Crystal  Space group  System  Theory  Remark  Result
a single Ru adatom at an A step (with a square microfacet), with Mg in every third site of its edge, of Ru(0001)  -  -  transition-state theory on PBEsol  the same calculation in r2SCAN+rVV10 missed its lab check on barriers; the adatom is metastable, as it's lower once it enters or rearranges the surface; the added element's arrangement is assumed  rate constant k(25 °C) per path for hops along the step's lower edge 3.2e-18 s⁻¹; rate constant k(100 °C) per path for hops along the step's lower edge 3.8e-12 s⁻¹; rate constant k(250 °C) per path for hops along the step's lower edge 3.2e-05 s⁻¹; rate constant k(400 °C) per path for hops along the step's lower edge 0.23 s⁻¹
a-SiO2 surface, OH coverage 4.1 nm⁻²  -  etch step (*O)2SiF(OH) + HF(g) + HF(g) → (*O)SiF2(OH) + *OH + HF(g) (HF breaking the Si-O back bond, with a second HF as the proton's relay), initial Si site coordination: 1 F at 1.59 Å + 3 O at 1.59/1.61/1.63 Å, A_cell = 1.45 nm²  ωB97M-V//r2SCAN+rVV10 with a CCSD(T) cluster correction  r2SCAN+rVV10 missed its lab check on barriers; one patch of a glass that a learned potential made; one site of one small amorphous model; the reference surface relaxed to a lower form; the surface is metastable, as it has a lower form  activation energy from the adsorbed state 1.08 eV; saddle-point energy relative to the separated reactants 0.02 eV; transition-state energy relative to the adsorbed products 0.93 eV
wurtzite GaN  P63mc, No. 186  vacancy–H complex (V(Ga)–H(i)), charge -2, Cs symmetry, local vibrational mode: the 2nd highest of 4, a bend or wag of H across its bond to N  DFT-r2SCAN  -  harmonic ¹⁴N → ¹⁵N isotope shift for an N atom 1.03 Å from the defect H atom -2.8 cm^-1
polar orthorhombic (Pca21) HfO2  -  (111) film at +1% biaxial strain, uniform polarization reversal through the tetragonal structure  DFT-r2SCAN  not checked against measurements  ΔE_sw (switching barrier) 79.5 meV per formula unit; P_sp (half the switching charge along c) 49.6 μC cm⁻²